First-principles data

crystal; symmetry; method; enthalpy of formation [eV atom⁻¹]
Sc2CI2; P-3m1; r2SCAN+rVV10; -1.10
Ge₆AsN₇; P31c; hybrid DFT (HSE06); 0.03